gas-phase reaction Sb(OtBu)3 + NH3 → Sb(NH2)(OtBu)2 + tBuOH / transition-state theory on PBE0-D3(BJ) (remark: not checked against measurements; the barrier from the reactants' complex may be much higher) / log10(k′/s⁻¹), with k′ the pseudo-first-order rate constant at 100 Pa co-reactant and 200 °C -3.0 / log10(k′/s⁻¹), with k′ the pseudo-first-order rate constant at 100 Pa co-reactant and 300 °C -2.1 / log10(k′/s⁻¹), with k′ the pseudo-first-order rate constant at 100 Pa co-reactant and 400 °C -1.5
the gas-phase reaction V(NMe2)4 + NH3 → V(NH2)(NMe2)3 + HNMe2 / transition-state theory on ωB97M(2)//PBE0-D3(BJ) (remark: not checked against measurements; the barrier from the reactants' complex may be much higher) / log10(k′/s⁻¹), with k′ the pseudo-first-order rate constant at 100 Pa co-reactant and 200 °C -5.6 / log10(k′/s⁻¹), with k′ the pseudo-first-order rate constant at 100 Pa co-reactant and 300 °C -4.2 / log10(k′/s⁻¹), with k′ the pseudo-first-order rate constant at 100 Pa co-reactant and 400 °C -3.2
the gas-phase reaction MoOBr4 + SiH4 → Mo(O)HBr3 + SiH3Br / transition-state theory on CCSD(T)//PBE0-D3(BJ) (remark: not checked against measurements) / log10(k′/s⁻¹), with k′ the pseudo-first-order rate constant at 100 Pa co-reactant and 200 °C -6.1 / log10(k′/s⁻¹), with k′ the pseudo-first-order rate constant at 100 Pa co-reactant and 300 °C -4.6 / log10(k′/s⁻¹), with k′ the pseudo-first-order rate constant at 100 Pa co-reactant and 400 °C -3.5
gas-phase reaction Rh(C5Me5)(CO)2 + H2 → RhH(CO)2 + C5Me5H / transition-state theory on r²SCAN-D4//PBE0-D3(BJ) (remark: not checked against measurements; the saddle lies below the separated products; oxidative addition wasn't searched) / log10(k′/s⁻¹), with k′ the pseudo-first-order rate constant at 100 Pa co-reactant and 200 °C -11.9 / log10(k′/s⁻¹), with k′ the pseudo-first-order rate constant at 100 Pa co-reactant and 300 °C -9.2 / log10(k′/s⁻¹), with k′ the pseudo-first-order rate constant at 100 Pa co-reactant and 400 °C -7.3